Compound & System & Method & Remark & Cross section at the 1st of 4 maxima in the O K-edge NEXAFS spectrum [Mb] & Peak absorption cross section at the oxygen K edge (2nd peak out of 4) [Mb] & Oxygen K-edge X-ray absorption cross section at peak 3 of 4 [Mb] & O K-edge absorption cross section at the 4th of 4 peaks [Mb] \\
\hline
amorphous InGaZnO4 & O atom (neighbours Zn at 1.96 Å (which has 4 O), In at 2.10 Å (6 O), In at 2.11 Å (6 O), Zn at 2.25 Å (5 O)), defect-free, quenched sample 8, 1 eV broadening, energy scale calibrated to ZnO's measured peak & r2SCAN with a full core hole & not checked against measurements; a learned potential made the glass & 0.97 & 0.71 & 0.64 & 0.45 \\